Simulation summary

crystal  space group  theory  volume [Å³/atom]
In2RhCaBa  P4/mmm, No. 123  DFT-r2SCAN  29.4
Cs3RbSe2O6  P-3m1, No. 164  r2SCAN+rVV10  23.2
ZrNb2As  Cmcm  DFT-r2SCAN  18.6
WV2Ti  F-43m, No. 216  DFT-r2SCAN  15.0
AgBa2S2I2  I4/mmm, No. 139  r2SCAN+rVV10  31.5
BaGeSe3  Cmce, No. 64  r2SCAN+rVV10  28.9
PuNiPb2O8  Cmmm, No. 65  r2SCAN+U  13.5
GaCrMn2  Fm-3m, No. 225  DFT-r2SCAN  14.5
Sc2Sr3O5Br2  I4/mmm, No. 139  r2SCAN+rVV10  17.4
Ba4Sb4Se11  Pnnm, No. 58  r2SCAN+rVV10  30.3
BaRbAs  Pnma, No. 62  r2SCAN+rVV10  38.2
Ho3Se4O12F  P6_3mc, No. 186  DFT-r2SCAN  15.5